| Compound | Case | Functional | Remark | Result |
|---|---|---|---|---|
| adsorbate-free Si0.5Ge0.5(001)-(2×1) with its in-plane lattice constrained to that of Si (−2.0%) | reaction BH3(g) → BH2* + H* (dissociative adsorption; BH2 goes to the Si atom and H to the Ge atom) at the two atoms of one dimer (bare Si and bare Ge), 2.36 nm² surface cell | r²SCAN+rVV10 | one random arrangement of the alloy | B-Si distance at the transition state (a bond that the reaction forms) 1.97 Å; H-Ge distance at the transition state (a bond that the reaction forms) 1.58 Å; B-H distance at the transition state (a bond that the reaction breaks) 1.87 Å; lower bound on the transition state's imaginary frequency 363 cm-1 |
| H-covered Si(001)-2×1 with unrebonded SB steps | reaction BH3(g) + H* → BH2* + H2(g) (exchange with a surface group; the two bonds swap partners) at a surface Si atom at a step's edge, 4.73 nm² cell | r²SCAN+rVV10 | the saddle covers only a later part of the step | B-Si distance at the transition state (a bond that the reaction forms) 1.98 Å; H-H distance at the transition state (a bond that the reaction forms) 0.75 Å; B-H distance at the transition state (a bond that the reaction breaks) 2.18 Å; Si-H distance at the transition state (a bond that the reaction breaks) 3.32 Å; lower bound on the transition state's imaginary frequency 263 cm-1 |